DFT results

We ran r2SCAN ΔSCF on r2SCAN+rVV10 geometries on a Cl atom (in Cl2MoO2; bonded to Mo; one of 2 alike) of reacted MoO2Cl2 (turned into Cl3MoO2 (with Cl from the slab, on Si)) on Si(100)-(2×1):Cl with Cl–Si–Si–Cl dimers (areal coverage of 0.85 per square nanometer) (remark: not checked against measurements; other products may be lower) and found that its Cl 2p3/2 binding-energy shift excluding final-state relaxation, relative to Cl bound to Mo in gaseous MoO2Cl2 is -0.50 eV.
When a Cl atom (bonded to Ta) of intact adsorbed TaCl5 on bare Ir(111) (coverage 0.98 per nm²) is calculated with r2SCAN ΔSCF on r2SCAN+rVV10 geometries (remark: not checked against measurements), the initial-state part of the Cl 2p3/2 shift (relative to Cl bonded to Ta in gaseous TaCl5, 2.27 Å from its heavy neighbour, after adding the adsorbate-free surface's work function) is -0.79 eV.
We ran r2SCAN ΔSCF on r2SCAN+rVV10 geometries on a Cl atom (in ClMoO2; bonded to Mo) of the adsorbed product of the step MoO2Cl2 → MoO2Cl* + Cl* on bare (0001)-oriented slab of hexagonal La2O3 (areal coverage of 0.83 per square nanometer) (remark: not checked against measurements; the product may have lower forms) and found that its Cl 2p3/2 binding-energy shift excluding final-state relaxation, relative to Cl bound to Mo in gaseous MoO2Cl2 is -2.70 eV.
When a Cl atom (in ClMoO2; bonded to Mo) of the adsorbed product of the step O-H* + MoO2Cl2 → O-MoO2Cl* + HCl on dimer-reconstructed Si0.5Ge0.5(100) bearing OH on Si and H on Ge in all dimers, in an alternating left-right pattern along the row (areal coverage of 0.82 per square nanometer) is calculated with r2SCAN ΔSCF on r2SCAN+rVV10 geometries (remark: not checked against measurements; one random arrangement of the alloy; the product may have lower forms), the Cl 2p3/2 binding-energy shift excluding final-state relaxation, relative to Cl bound to Mo in gaseous MoO2Cl2 is -0.54 eV.